MgCuAl₄O₈ (F-43m, #216) was studied in DFT (PBEsol), where its volume equals 9.5 Å³ per atom.